Simulation summary

Sc2MgPt [P4/mmm]; r2SCAN; energy width ΔE of the hyperbolic window: 0.00 eV; average interband contribution to Im(ε) in the 800–2500 nm range: 32
Ca2RhGa [R3m, rhombohedral]; r2SCAN+rVV10; energy width ΔE of the hyperbolic window: 0.00 eV; average interband contribution to Im(ε) in the 800–2500 nm range: 19
Cu2Ag2Zn3 [C2/m]; r2SCAN; energy width ΔE of the hyperbolic window: 0.00 eV; average interband contribution to Im(ε) in the 800–2500 nm range: 20
CaPdGe [P-62m]; r2SCAN; energy width ΔE of the hyperbolic window: 0.00 eV; average interband contribution to Im(ε) in the 800–2500 nm range: 31
BaAgAu2Ga2 [P-3m1]; r2SCAN; energy width ΔE of the hyperbolic window: 0.71 eV; average interband contribution to Im(ε) in the 800–2500 nm range: 18
Sr2Ni4InSn3 [P-4m2, tetragonal]; r2SCAN; energy width ΔE of the hyperbolic window: 0.00 eV; average interband contribution to Im(ε) in the 800–2500 nm range: 31
Y8Se3S4 [C2/m, monoclinic]; r2SCAN; energy width ΔE of the hyperbolic window: 0.00 eV; average interband contribution to Im(ε) in the 800–2500 nm range: 35
CaLa2Ni4In2 [C2/m]; r2SCAN; energy width ΔE of the hyperbolic window: 0.00 eV; average interband contribution to Im(ε) in the 800–2500 nm range: 37
PrZnGa [P6_3/mmc, hexagonal]; r2SCAN; energy width ΔE of the hyperbolic window: 0.00 eV; average interband contribution to Im(ε) in the 800–2500 nm range: 33
Ca2Zn4In3Ga [P-4m2]; r2SCAN; energy width ΔE of the hyperbolic window: 0.00 eV; average interband contribution to Im(ε) in the 800–2500 nm range: 18
SrIrIn6 [Pmma, orthorhombic]; r2SCAN; energy width ΔE of the hyperbolic window: 0.00 eV; average interband contribution to Im(ε) in the 800–2500 nm range: 45
Sc4Rh2CuZn [R-3m, rhombohedral]; r2SCAN; energy width ΔE of the hyperbolic window: 0.00 eV; average interband contribution to Im(ε) in the 800–2500 nm range: 25
BaIrPd2Ga4 [R-3m, rhombohedral]; r2SCAN; energy width ΔE of the hyperbolic window: 0.00 eV; average interband contribution to Im(ε) in the 800–2500 nm range: 21
Sc6SiS4 [Cmcm, orthorhombic]; r2SCAN; energy width ΔE of the hyperbolic window: 0.00 eV; average interband contribution to Im(ε) in the 800–2500 nm range: 32
Ba2Au3Ga [Fmmm, orthorhombic]; r2SCAN; energy width ΔE of the hyperbolic window: 0.00 eV; average interband contribution to Im(ε) in the 800–2500 nm range: 25
CaPd2Sb2 [I4/mmm]; r2SCAN; energy width ΔE of the hyperbolic window: 0.00 eV; average interband contribution to Im(ε) in the 800–2500 nm range: 14
PdPtSi [Pnma, orthorhombic]; r2SCAN; energy width ΔE of the hyperbolic window: 0.00 eV; average interband contribution to Im(ε) in the 800–2500 nm range: 30
Sc10PdAg3 [P6_3/mmc, hexagonal]; r2SCAN; energy width ΔE of the hyperbolic window: 0.00 eV; average interband contribution to Im(ε) in the 800–2500 nm range: 38
Ag6Zn6In [P6/mmm]; r2SCAN; energy width ΔE of the hyperbolic window: 0.00 eV; average interband contribution to Im(ε) in the 800–2500 nm range: 68
Sr2Pd3Cu [P6_3/mmc, hexagonal]; r2SCAN; energy width ΔE of the hyperbolic window: 0.00 eV; average interband contribution to Im(ε) in the 800–2500 nm range: 29
La4RuIr [Cmmm, orthorhombic]; r2SCAN; energy width ΔE of the hyperbolic window: 0.00 eV; average interband contribution to Im(ε) in the 800–2500 nm range: 31
Sc2MgPd4Ga [P4/mmm, tetragonal]; r2SCAN; energy width ΔE of the hyperbolic window: 0.00 eV; average interband contribution to Im(ε) in the 800–2500 nm range: 24
Y3Ni3Al8 [C2/m]; r2SCAN; energy width ΔE of the hyperbolic window: 0.00 eV; average interband contribution to Im(ε) in the 800–2500 nm range: 40
Y2Ru3Al [R-3m]; r2SCAN; energy width ΔE of the hyperbolic window: 0.00 eV; average interband contribution to Im(ε) in the 800–2500 nm range: 51
Pr4Pd10In21 [C2/m]; r2SCAN; energy width ΔE of the hyperbolic window: 0.00 eV; average interband contribution to Im(ε) in the 800–2500 nm range: 42
CaGe3 [I4/mmm, tetragonal]; r2SCAN; energy width ΔE of the hyperbolic window: 0.00 eV; average interband contribution to Im(ε) in the 800–2500 nm range: 57
Ni4AuAl5 [P4/mmm, tetragonal]; r2SCAN; energy width ΔE of the hyperbolic window: 0.00 eV; average interband contribution to Im(ε) in the 800–2500 nm range: 8.4
Mg2ZrRh3 [P4/mmm, tetragonal]; r2SCAN; energy width ΔE of the hyperbolic window: 0.00 eV; average interband contribution to Im(ε) in the 800–2500 nm range: 38
CaPdCuZn [R3m]; r2SCAN; energy width ΔE of the hyperbolic window: 0.00 eV; average interband contribution to Im(ε) in the 800–2500 nm range: 15
Mn2Ni9As [P4/mmm, tetragonal]; r2SCAN; energy width ΔE of the hyperbolic window: 0.00 eV; average interband contribution to Im(ε) in the 800–2500 nm range: 39
SrCu3Ga [Imma, orthorhombic]; r2SCAN; energy width ΔE of the hyperbolic window: 0.00 eV; average interband contribution to Im(ε) in the 800–2500 nm range: 51
ScZr4Zn [C2/c, monoclinic]; r2SCAN; energy width ΔE of the hyperbolic window: 0.00 eV; average interband contribution to Im(ε) in the 800–2500 nm range: 55